DFT results

compound	symmetry	method	volume per atom [Å³/atom]
Mg2SiGeSb4	I-4	PET-OMat-S (machine-learned potential)	31.8